Ca3HfMn2O9 (P-3m1), on the lattice of Sr3HfMn2O9 / SCAN0 / computed band gap: 4.21 eV
CaMg2S3 (C2/m) / PET-OMat-S (machine-learned potential) / shear modulus (Hill average): 42.76 GPa / Young's modulus (Hill average): 105.5 GPa / Poisson's ratio (Hill average): 0.233 / longitudinal speed of sound in a polycrystal: 6.869 km/s / transverse speed of sound in a polycrystal: 4.052 km/s / elastic Debye temperature: 495.4 K
La2Ir3RhGe4 (P-4m2), at 20 GPa / PET-OMat-S (machine-learned potential) / volume: 17.1 Å³/atom
Zn6Te5O (I222) / MACE-MPA-0 (machine-learned potential) (remark: without LO-TO splitting) / top optical phonon: 342 cm-1
Cs2CrBr6 (Fm-3m), +2% uniaxial strain along [110] / optB88-vdW / density of states within about 0.2 eV of the Fermi level: 1.226 states/eV per atom / spin polarisation near the Fermi level: 60.72 % / largest spin moment on one atom: 2.508 μB / energy relative to the unstrained cell: 0.847 meV/atom / uniaxial stress, positive in tension: 0.413 GPa
TeS3O8 (C2) / RS-DDH / computed band gap: 4.89 eV
GaAl7Sb2As6 (Pm) / PET-OMAD-S (machine-learned potential) / energy of formation: -0.32 eV/atom
V3IrN (Pm-3m) / r²SCAN / density of states within about 0.2 eV of the Fermi level: 0.748 states/eV per atom / shear modulus (Hill average): 118.8 GPa / Young's modulus (Hill average): 312.8 GPa / elastic constant C11: 485.1 GPa / elastic constant C12: 183.5 GPa / elastic constant C44: 101.2 GPa
MgLa2SiO6 (R-3), -1.2% biaxial strain in the (0001) plane / HSE06 / computed smallest direct gap: 5.678 eV / hole mass (harmonic mean over directions): 1.701 m_e / energy relative to the unstrained cell: 4.238 meV/atom / mean in-plane stress, positive in tension: -4.866 GPa
La3Ni2N6 (I4/mmm) / HSE06 / density of states within about 0.4 eV of the Fermi level: 0.261 states/eV per atom
Hf2TiSiO8 (Cmm2), -1% biaxial strain in the (001) plane / WC / computed band gap: 2.15 eV
Be2Zn3S4Te (R3m) / PBEsol / lowest optical phonon at the zone centre (negative if imaginary): 49.35 cm⁻¹ / onset of strong absorption (10 per μm): 3.637 eV / reflectance at 589 nm: 22.22 % / refractive index at 589 nm: 2.783 / extinction coefficient at 589 nm: 0.013 / refractive index at 193 nm: 2.452
Sc2Ru3Co (R-3m) / WC / density of states within about 0.2 eV of the Fermi level: 0.912 states/eV per atom / spin polarisation near the Fermi level: -23.40 % / largest spin moment on one atom: 0.610 μB
ZrPdAuIn (F-43m), +2% biaxial strain in the (111) plane / PBEsol+DMFT / largest lasting moment of a d shell in the paramagnet: 0.012 μB / largest instantaneous moment of a d shell: 0.714 μB / mass enhancement of the quasiparticles: 1.006
Ti2WRuN4 (P-6m2) / r2SCAN-L / volume: 10.1 Å³/atom
GaSnO3 (P-31m) / r²SCAN / elastic Debye temperature: 380.0 K